- hydrogenated amorphous silicon carbide (SiC:H) with 42% H (modelled as Si40C44H60), reaction Si-C + HF → Si-F + H-C of one molecule with one Si-C bond, at one 1.9 Å bond picked for a low transition state, with the attacked Si bonded to 4 C, and the leaving C to 4 Si at angles of 86°, 121° and 122° to the bond: r2SCAN on r2SCAN+rVV10 geometries (remark: barely checked against measurements; the glass is a bond-switching model; probably about 0.2 eV too low, to judge by coupled cluster on molecules) transition-state energy (relative to the free gas and the empty glass) 0.66 eV, activation barrier (from the molecule's lowest state beside the bond) 0.93 eV